Calculated properties

| compound | symmetry | theory | average spin moment per Co atom including induced moments [μB] |
|---|---|---|---|
| CH3CoNa3O7P2 | P21/m | r2SCAN+rVV10 | 3 |